DFT results

Task: estimate the r2SCANh result for Cd2Zn2PSe2Br (P2221).
Answer: calculated bandgap energy 2.0 eV

Q: What does DFT (r2SCAN) give for Mo5InB5 (I-4m2)?
A: The calculated bandgap energy is 0.0 eV.

Q: What does r2SCANh give for Zn3Be8GaTe12 (P1)?
A: The calculated bandgap energy is 1.1 eV.

Q: What does hybrid DFT (HSE06) give for Ag9Cu3V4O16 (P1)?
A: The calculated bandgap energy is 1.8 eV.